Calculations on heavily aluminum-doped germanium (Fd-3m, 3.12% of sites substituted, 1.4×10²¹ cm⁻³) (neutral dopants in a periodic supercell, undoped r2SCAN lattice parameters, without SOC, CBM taken at L) with HSE06 on r2SCAN geometries (remark: this method missed its lab check) yield a Burstein–Moss shift ΔEBM (undoped host, rigid bands, same hole concentration) of 0.883 eV, an optical effective mass of the undoped host at the same hole concentration in the rigid-band approximation of 0.318 m0 and an unscreened plasma energy of the undoped host in the rigid-band approximation at the same hole concentration of 2.44 eV.
Calculations on gaseous GaMe2(OH) (name: hydroxodimethylgallium) with PBE0-D3(BJ)//ωB97X-D3(BJ) (remark: not checked against measurements; the ion is at best metastable) yield an adiabatic electron affinity Eea of -0.05 eV and an anion vertical detachment energy of 0.80 eV.
Calculations on a surface O atom (bonded to Si, and to Al of the adsorbate; 0.3 Å below the adsorbate-free surface's top heavy atom) beside the adsorbed product of the step O-SiMe3* + AlMe3 → O-AlMe2* + SiMe4 (earlier: SiMe3(NMe2) binds at O-H and loses NMe2 as HNMe2) on α-cristobalite SiO2(101) surface with 4.9 single silanol groups per nm² (0.61 nm⁻² coverage) with r2SCAN on r2SCAN+rVV10 geometries (remark: the product may have lower forms) yield a Q_Bader of O (ground state) of -1.63 e and an O Bader charge (core-hole state, incl. hole charge) of -0.90 e.
With rev-vdW-DF2, we obtain for the CH3I/Mo(110) adsorption system a minimum bond length from adsorbed-species iodine to surface molybdenum of 2.80 Å, a longest C-H bond length in the adsorbate of 1.10 Å and a C-I bond length of the adsorbed species of 2.25 Å.
With LAK on r2SCAN geometries, we obtain for an In atom (neighbours O at 2.05, 2.07, 2.14, 2.17 and 2.32 Å; nearest metal Ga at 3.02 Å; 2.72 Å from the defect) at interstitial H (charge +1; as a hydroxyl; nearest metals Zn at 2.3 Å, Zn at 2.4 Å, In at 2.7 Å, In at 2.8 Å and Ga at 2.9 Å) in a-In–Ga–Zn–O with cation ratio In:Ga:Zn = 4:2:3 (remark: such values missed their lab check, which had only other elements; a learned potential made the glass; the structure isn't a minimum in HSE06; includes a lasting rearrangement of the glass) a C_Q(¹¹⁵In) of 189 MHz and a quadrupolar asymmetry of 0.65.
Calculations on a hydrogen interstitial next to a substitutional arsenic impurity at the germanium site in rutile germanium oxide (in the q = 0 charge state) with r2SCAN yield a Q_Ge (Bader, single atom at r = 2.7 Å from the defect centre) of 2.58 e, a Q_Ge (Bader, single atom at r = 2.8 Å from the defect centre) of 2.57 e, a mean Bader charge per atom for 2 O atoms lying 2.8 Å from the defect center of -1.28 e, a Q_O (Bader, single atom at r = 3.1 Å from the defect centre) of -1.25 e, a Q_O (Bader, single atom at r = 3.4 Å from the defect centre) of -1.30 e and a Q_Ge (Bader, single atom at r = 3.8 Å from the defect centre) of 2.59 e.
Calculations on wurtzite AlN co-doped with Zn (25% of cation sites) and Ta (12.5% of cation sites) (fully relaxed, one Al30Zn12Ta6N48 SQS, uniform switching through the layered hexagonal (P6_3/mmc) structure) with PBEsol (remark: not checked against measurements) yield a polarization reversal barrier of 133.5 meV per formula unit, a ΔE(reversed − initial), same dopant site occupancy of -5.5 meV per formula unit and a spontaneous polarisation along c, taken as half the switched charge of 126.5 μC/cm2.
With optB88-vdW//rev-vdW-DF2, we obtain for the reaction Ti(N(CH3)2)2Cl* + Al(CH3)2Cl2* → Ti(N(CH3)2)2(CH3)Cl* + Al(CH3)Cl2* on Al-terminated Al3Ti(110) (remark: this method puts whole depositions too far uphill) a ΔrE for separately adsorbed species of -0.11 eV.
Calculations on the reaction N-MoCl4* + NH3 → N-MoCl3(NH2)* + HCl (co-reactant's ligand exchange; following N-H* + MoCl5 → N-MoCl4* + HCl; the grafted Mo is bonded to one N of the surface; one surface proton has also moved) on β-Si3N4(0001) surface with 6.0 NH2/nm² and 6.0 NH/nm² (1.50 nm² surface cell) with ωB97M-V//r2SCAN+rVV10 (remark: not checked against measurements; other bonds change too) yield an overall reaction energy, from separated reactants to separated products of 0.68 eV, an E_rxn with the gaseous product still adsorbed, relative to the separated reactants of 0.12 eV and a desorption energy of the volatile product of 0.55 eV.
With ωB97M-V//ωB97X-D3(BJ), we obtain for the InO + OH⁺ product channel in the gas-phase dissociation of InO(OH)⁺ (remark: not checked against measurements) a 0 K dissociation energy of 6.72 eV.
Calculations on the reaction SiMe3(NHSiMe3) → hmds* + H* (by N-H scission; SiMe3(NHSiMe3) = hexamethyldisilazane) on bare W(110) (1.13 nm² cell, gas at 10 Pa) with transition-state theory on optB88-vdW//r2SCAN+rVV10 (remark: r2SCAN+rVV10 missed its lab check on sticking probabilities; assumes that the H is carried off; with estimated vibrations) yield a log10 of the net rate per site in s⁻¹ at 150 °C, for this reaction in the absence of competing ones of -1.3, a log10 of the net rate per site in s⁻¹ at 250 °C, for this reaction in the absence of competing ones of -1.6, a log10 of the net rate per site in s⁻¹ at 350 °C, for this reaction in the absence of competing ones of -1.8 and a log10 of the net rate per site in s⁻¹ at 450 °C, for this reaction in the absence of competing ones of -2.0.
With RPBE, we obtain for a 6-atom Ag cluster on TiN(111), with a full layer of F in the places of the next N (unreacted with the surface) (remark: the same calculation in r2SCAN+rVV10 missed its lab check; a larger cell may hold a lower, longer shape; an idealized termination) an energy of the heaped or upright form less the flat-lying form of 0.28 eV.